Computed values

missing O atom with H added, near the boundary of amorphous SiO₂ on amorphous InGaZnO₄, 5.6 Å into the amorphous SiO2 from interface 2 | HISS (remark: one site in one model; a metastable level in HSE06; the passivant doesn't stay bonded at the defect; its depth differs with its charge; the same calculation in HSE06 missed its lab check) | (+3/+2) charge transition level above the VBM of amorphous InGaZnO₄: 2.77 eV | (+2/+1) charge transition level above the VBM of amorphous InGaZnO₄: 2.18 eV